DFT results

Q: What does r²SCAN give for P substituting for N (4-fold site) in SrHf2N3 [C2/m] (1 in 15) (remark: doubtful)?
A: The substitutional energy is 2.72 eV.

Q: What does HSE06 give for Cu6Pd2Sn3 [C2/m]?
A: The cell volume per atom is 15.1 Å^3/atom.

Task: estimate the HISS result for the (11-20) surface plane of In4P2AsSb [P3m1] (4.3 Å film).
Answer: electron affinity (EA) 3.41 eV

Task: estimate the HSE06+D3(BJ) result for Pb substituting for As in AsP [P21/m] (1 in 16).
Answer: electronic density of states near the Fermi level (within about 0.4 eV) 0.086 states/eV per atom

Q: What does HISS give for the (010) surface plane of La6GeSe5 [C2/m] (19.3 Å film)?
A: The electronic density of states near the Fermi level (within about 0.2 eV) is 0.405 states/eV per atom.

Q: What does HSE06+D3(BJ) give for an atomically thin sheet of WSTe [Imm2] (1 layer)?
A: The electron affinity (EA) is 3.62 eV.

Q: What does MACE-MPA-0 (machine-learned potential) give for CaScMg4Cu4 [P-1]?
A: The compression modulus is 48 GPa.

Task: estimate the PBEsol result for the (11-20) surface of BaSrF2 [R-3m] (6.6 Å film).
Answer: electronic density of states near the Fermi level (within about 0.2 eV) 0.341 states/eV per atom

Task: estimate the PBEsol result for a neutral Co_i center in Co7Ge4 [P-6m2] (33-atom cell, Co-rich) (remark: doubtful).
Answer: E_f -0.32 eV

Task: estimate the HSEsol result for a Zn_Ni center in MgLaNi2Si2 [C2/m] (1 in 8).
Answer: electronic density of states near the Fermi level (within about 0.4 eV) 0.428 states/eV per atom

Task: estimate the HSE06 result for a neutral Vac_Zn center (site 3 of 3) in Sr2AuZn4Sn3 [P-4m2] (30-atom cell, from the pure elements) (remark: doubtful: it includes the strain energy of another functional's geometry).
Answer: E_f 0.54 eV

Task: estimate the HSE06 result for Nb5Al [Cmmm].
Answer: electronic density of states near the Fermi level (within about 0.2 eV) 0.720 states/eV per atom

Task: estimate the r²SCAN result for AuCu2Mg [F222].
Answer: compression modulus 119 GPa

Task: estimate the LDA result for a (010) surface slab of Ti3Ir2NiIn2Al (about 13 Å thick (on the ordered crystal's own axes), with Mg for the outermost In).
Answer: computed VBM–CBM gap 0.00 eV

Q: What does HSE06 give for AlP3 [R-3m]?
A: The electronic density of states near the Fermi level (within about 0.2 eV) is 0.025 states/eV per atom.

Task: estimate the r2SCAN+SOC result for the (110) surface of Hg2STe [I-42d] (6.6 Å film).
Answer: ionisation energy 5.36 eV